First-principles data

r²SCAN predicts that a N substitutional on Ge (N_Ge) (site 3 of 6) in Sn3Ge3Si (Cm) (16.7% N doping) has an a-axis lattice constant of 13.56 Å, a b lattice parameter of 4.324 Å, a c of 12.33 Å, a mean dopant–neighbour distance over the 4 closest atoms of 2.224 Å and a volumetric strain based on volume per atom of -6.144 %.

PET-MAD-S 1.6+D3(BJ) (machine-learned potential) predicts that CsRbLiSb (P21/m) has a modulus of rigidity (Hill average) of 7.25 GPa, a Young's modulus (Voigt–Reuss–Hill average) of 18.54 GPa, a frequency of the highest optical mode at Γ in the computed cell of 466.5 1/cm, an energy of mixing ΔE_mix (reference states: Cs2LiSb and Rb2LiSb, both in space group Cmcm) of -4.851 meV per atom, a Poisson's ratio (Voigt–Reuss–Hill average) of 0.279 and a polycrystalline P-wave velocity of 2.557 km s⁻¹.